At the BEEF-vdW on rescaled rev-vdW-DF2 geometries level, interstitial F in the subsurface of Si-terminated tetragonal MoSi<sub>2</sub>(112) (most favorable subsurface site in the 2.15–4.3 Å depth range for the most weakly adsorbed atom at a coverage of 9.7 F atoms per nm² (8 per supercell), the rest left on the surface) (remark: the same calculation in rev-vdW-DF2 missed its lab check on pure metals; a whole plane shifted sideways, so it may depend on the slab's size) shows an energy relative to adsorbed F of 6.10 eV.
At the RPBE on rescaled rev-vdW-DF2 geometries level, subsurface interstitial F under the Ni-terminated δ-Ni2Si(100) surface (axes b < a < c, the most weakly bound atom of an adsorbed layer of 5.7 F atoms/nm² (3 per cell), with the others left on the surface, most stable site 2.15 to 4.3 Å deep) (remark: the same calculation in rev-vdW-DF2 missed its lab check on pure metals; metastable, as a structure with a displaced host atom lies over 1 eV lower) shows an energy relative to adsorbed F of 4.44 eV.
At the r²SCAN+rVV10 on rescaled rev-vdW-DF2 geometries level, subsurface interstitial F under the Mo(100) surface (the most weakly bound atom of an adsorbed layer of 10.1 F atoms/nm² (8 per cell), with the others left on the surface, most stable site 2.15 to 4.3 Å deep) (remark: the same calculation in rev-vdW-DF2 missed its lab check on pure metals) shows an energy relative to adsorbed F of 5.62 eV.
At the RPBE on rescaled rev-vdW-DF2 geometries level, Al-terminated RuAl(100) with subsurface interstitial F (most favorable subsurface site in the 2.15–4.3 Å depth range for the most weakly adsorbed atom at a coverage of 5.6 F atoms per nm² (4 per supercell), the rest left on the surface) (remark: the same calculation in rev-vdW-DF2 missed its lab check on pure metals; reference state: has an imaginary mode, so a lower structure may lie near) shows an energy relative to adsorbed F of 5.20 eV.